Computed values

| Compound | Symmetry | System | Method | Result |
|---|---|---|---|---|
| Co₂Si₃ | P3̄m1 | - | r²SCAN | magnetic moment 0.00 μB/atom |
| Sn4SbTe3 | R-3m | (12-38) surface | r2SCAN+rVV10 | E_surf 0.43 J m-2 |
| Ti2SnO6 | P-31m | - | r2SCAN+rVV10 | E_form -2.87 eV per atom |
| GaYN₂ | Pmc2₁ | - | PBEsol, with the gap widened to HSE06's | electronic dielectric constant with a scissor shift to the HSE06 band gap 5.9; static dielectric constant with the band gap corrected to the HSE06 value 13.6 |
| Mo₂Ba₅N₇ | P1̄ | - | r²SCAN | calculated band gap 1.08 eV |
| Na2CuGaO4 | P2/m | - | r2SCAN+U with the gap of HSE06, with independent particles | k (film, λ = 365 nm) 1.28; real part of the film's complex refractive index at 365 nm 2.67 |
| Mn₂Cr₃TiB₄ | Amm2 | double counting: fixed, bands: r2scan, kelvin: 600, wavelength: 5000 | r2SCAN+DMFT at 600 K with a fixed double counting | PM-phase bandgap E_g in the DMFT calculation of optical spectra 0.0 eV; DMFT reflectance at 5000 nm 87 %; optical absorption coefficient α at λ = 5000 nm (DMFT) 33.2 per μm; ratio of DMFT to DFT optical spectral weight up to 0.5 eV 89 %; flat-surface solar absorptivity calculated by DMFT 39.7 %; visible light transmittance of a 10 nm metal film (DMFT) 19 % |
| MgSrBaTeO₆ | F4̄3m | - | a photodiode's simulation (drift-diffusion, with HSE06's gap and AMSET on r2SCAN's bands) | photodiode 3 dB bandwidth 7.34 GHz; product of 3 dB bandwidth and QE 7.34 GHz; J_sat 1458.9 A/cm²; QE (λ = 213 nm) 100 % |